formula, theory, remark, result
the reaction Si3H8* + Br* → SiH3SiH2SiH2* + HBr* on Si-terminated tetragonal WSi2(112), harmonic transition-state theory on rev-vdW-DF2, this method missed its lab check on barriers, "common logarithm of the rate constant of the forward reaction in s⁻¹ per site, at 200 °C and unit coverages -0.9; common logarithm of the rate constant of the forward reaction in s⁻¹ per site, at 300 °C and unit coverages 1.3; common logarithm of the rate constant of the forward reaction in s⁻¹ per site, at 400 °C and unit coverages 2.9; log10 of the reverse rate constant in s⁻¹ at 300 °C, per site at unit coverages 6.6"
CH3CHC adsorbed on Si-terminated Mo3Si(110), r2SCAN+rVV10//rev-vdW-DF2, the same calculation in rev-vdW-DF2 missed its lab check, "formation energy (reference species: CH₄(g), H₂(g)) 3.01 eV"